Within r2SCAN+rVV10, NaCl-type MgSe is found to have a density ρ of 4.23 g/cm3, an energy above the convex hull of competing phases of -720 meV atom⁻¹ and a cohesive energy of 3.73 eV atom⁻¹. When it is measured, the density is 4.2 g/cm³ (rock salt). When MgSe (phase not stated) is measured, the cohesive energy is 662 kJ/mol (heats of formation).
Within DFT (r2SCAN), Cr3Si-type V3As is found to have a magnetic moment of 0.0 μB per atom.